When a neutral Mo-on-As antisite in MoGaAs in Fmm2 (under +0.8% of biaxial strain in the (110) plane, 27-atom cell) is calculated with LDA, the D(E) averaged from about 0.4 eV below to about 0.4 eV above E_F is 0.419 states/eV per atom.